* hexagonal Ge1 O1 S4 Ti3 (P6̄m2): LAK density of states within about 0.2 eV of the Fermi level 0.599 states/eV per atom
* cubic Al1 Mo1 Ti1 W1 (F4̄3m): PBE (remark: without LO-TO splitting) highest zone-center phonon 326 cm⁻¹
* Ba2ZrTiO6 (Amm2): LDA longest distance from O to its first shell of neighbours 2.101 Å
* rhombohedral Fe1 O3 V1 (R3c), +3% biaxial strain in the (0001) plane: PBEsol (remark: doubtful) volume 9.9 Å³ per atom
* tetragonal O4 Ta1 Y1 (P4̄m2): MACE-MPA-0+D3(BJ) (machine-learned potential) lowest optical phonon at the zone centre (negative if imaginary) -124.8 cm⁻¹
* tetragonal Pd1 Si1 (P4/nmm): r2SCAN density 7.852 g/cm³, mean distance to the nearest neighbour 2.449 Å, lattice constant a 3.375 Å, lattice constant c 4.993 Å, mean distance from the Pd site to its 6 nearest neighbours 2.527 Å; vs measured: Pd1 Si1 (MnP type, Pnma): density = 7.693 g/cm³ (X-ray density)
* CdZnGe2O6 (R3): PBE electron effective mass 0.21 electron masses
* hexagonal Mn2 P1 (P6̄2m), no spin: AM05 density of states within about 0.2 eV of the Fermi level 1.065 states/eV per atom, energy relative to the ferromagnetic start 63.02 meV per Mn atom